formula & symmetry & case & theory & ionization potential [eV] \\
\hline
SnZn$_{2}$GeN$_{4}$(010) & Pc, No. 7 & - & DFT (r2SCAN) & 5.62 \\
B2 argentous fluoride(110) & - & - & DFT (r2SCAN) & 6.12 \\
BeLiAs(001) & P4/nmm, No. 129 & - & r2SCAN+rVV10 & 3.27 \\
CaAl2O4 & P21/m & (010) surface & DFT (r2SCAN) & 5.61 \\
CsAsTe$_{2}$(100) & P2$_{1}$/c, No. 14 & - & r2SCAN+rVV10 & 4.15 \\
Fe$_{2}$O$_{5}$Te(100) & P2$_{1}$/c, No. 14 & - & r2SCAN+U & 6.21 \\
In$_{2}$MgN$_{2}$(10$\bar{1}$4) & R$\bar{3}$m, No. 166 & - & DFT (r2SCAN) & 4.07 \\
CsCOF3 & P21/c & (10-2) surface & r2SCAN+rVV10 & 7.27 \\